Calculated properties

[r²SCAN] FeB-type titanium monoboride: electron-phonon resistivity at 300 K = 16.0 μΩ cm [experiment: resistivity 40 μΩ cm (rhombic)]
[r2SCAN+U+rVV10] NiMn2O8 in P-3: one-dimensional rms displacement of Ni atoms at 298 K = 0.098 Å, one-dimensional rms displacement of Mn atoms at 298 K = 0.098 Å, one-dimensional rms displacement of O atoms at 298 K = 0.128 Å
[HSE06 + spin-orbit coupling] CaF2-type uranium dinitride, holes: peak thermoelectric power factor per relaxation time at 300 K = 48 ×10¹⁰ W/(m K² s), peak thermoelectric power factor per relaxation time at 600 K = 110 ×10¹⁰ W/(m K² s), peak thermoelectric power factor per relaxation time at 900 K = 160 ×10¹⁰ W/(m K² s)
[r²SCAN] intermetallic ScNbNi2Sn2 in No. 160: Froehlich coupling parameter of the electron polaron = 0.221, polaron binding energy for electrons = 7.3 meV, polaron mass for electrons = 0.92 m_e, mean LO phonon frequency ωLO = 33 meV
[r2SCAN+rVV10] AuAsO2 in No. 5, at 600 K: heat-carrier mean free path (median) = 5.1 nm, median vg (heat carriers) = 1.5 km/s, median relaxation time τ of the heat carriers = 3.4 ps
[r2SCAN + spin-orbit coupling] HfRuIrAl in F-43m, electrons (remark: The undoped crystal's own electrons and holes change the coefficient by 10 μV/K or more up to 10¹⁹ per cm³ at 300 K, up to 10²⁰ at 600 K and up to 10²⁰ at 900 K, and the second set's often at heavier doping and lower temperature too. Those values hang on the gap, and on giving electrons and holes the same relaxation time. HSE06 gives these bands a gap of 0.49 eV): thermoelectric power (TEP) at 900 K with doping of 1e+18 per cubic centimetre = -21 μV K⁻¹, thermoelectric power (TEP) at 900 K with doping of 1e+19 per cubic centimetre = -36 μV K⁻¹, thermoelectric power (TEP) at 900 K with doping of 1e+20 per cubic centimetre = -149 μV K⁻¹, thermoelectric power (TEP) at 900 K with doping of 1e+21 per cubic centimetre = -142 μV K⁻¹
[HSE] zinc chloride in No. 122: optical dielectric constant = 2.91, n = 1.71, optical birefringence = 0.029, sub-bandgap reflectance = 0.068, αel = 6.69 Å³ per formula unit [experiment: refractive index 1.687 (α, at 589 nm, lower of two principal indices)]
[r2SCAN+U+rVV10 and HSE06] tungsten pentafluoride in No. 15: low-frequency dielectric constant = 5.5